Crystal  Case  Theory  Remark  Result
polar orthorhombic (Pca21) HfO2 with La on 6.25% of the cation sites and compensating vacancies on 1.56% of the O sites, with the dopants filling adjacent cation planes in turn, normal to the polar phase's c axis  stress-free, Hf30La2O63 cell, single domain, axis 1 the long one and 3 along the polarization as counted from fluorite  LDA  not checked against measurements  piezoelectric constant e33 -1.59 C/m²; piezoelectric constant e31 -1.30 C/m²; piezoelectric constant e32 -1.49 C/m²; piezoelectric constant e15 -0.17 C/m²; piezoelectric constant e24 0.68 C/m²
polar orthorhombic (Pca21) Hf0.25Zr0.75O2 with La on 12.5% of the cation sites and compensating vacancies on 3.12% of the O sites  stress-free, one quasi-random Zr21Hf7La4O62 cell, single domain, axis 1 the long one and 3 along the polarization as counted from fluorite  r²SCAN  not checked against measurements; the polar phase is strongly distorted  piezoelectric constant e33 -0.56 C/m²; piezoelectric constant e31 -0.62 C/m²; piezoelectric constant e32 -0.84 C/m²; piezoelectric constant e15 0.01 C/m²; piezoelectric constant e24 0.63 C/m²
Mg-substituted wurtzite ZnS (16.7% cation-site substitution)  cell and ions relaxed to zero stress, one Zn40Mg8S48 SQS cell, single ferroelectric domain  r²SCAN+rVV10  not checked against measurements  piezoelectric constant e33 0.29 C/m²; piezoelectric constant e31 -0.19 C/m²; piezoelectric constant e15 -0.15 C/m²; piezoelectric constant e31,f of a clamped film -0.29 C/m²
polar orthorhombic (Pca21) ZrO2 with Mg on 6.25% of the cation sites and W on 6.25% of the cation sites  stress-free, one quasi-random Zr28Mg2W2O64 cell, single domain, axis 1 the long one and 3 along the polarization as counted from fluorite  PBEsol  not checked against measurements  piezoelectric constant e33 -1.65 C/m²; piezoelectric constant e31 -2.09 C/m²; piezoelectric constant e32 -1.80 C/m²; piezoelectric constant e15 -0.32 C/m²; piezoelectric constant e24 0.78 C/m²
wurtzite ZnO with Na on 25% of the cation sites and Al on 25% of the cation sites  stress-free, one quasi-random Zn24Na12Al12O48 cell, single domain  PBEsol  not checked against measurements  piezoelectric constant e33 1.25 C/m²; piezoelectric constant e31 -0.43 C/m²; piezoelectric constant e15 -0.37 C/m²; piezoelectric constant e31,f of a clamped film -1.07 C/m²
polar orthorhombic (Pca21) ZrO2 with Sn on 6.25% of the cation sites  (001) thin film under 0% epitaxial strain, equal biaxial, one Zr30Sn2O64 SQS supercell, single-domain, Cartesian 1 along the longest lattice vector of the polar cell, 3 along +P with fluorite as the zero of polarization  r²SCAN+rVV10  not checked against measurements  piezoelectric constant e33 -2.06 C/m²; piezoelectric constant e31 -2.45 C/m²; piezoelectric constant e32 -2.18 C/m²; piezoelectric constant e15 -0.36 C/m²; piezoelectric constant e24 0.61 C/m²